DFT results

compound; symmetry; theory; DOS(E_F) [per eV per atom]
Mn₃Ni; Pmmn; DFT (r2SCAN); 0.29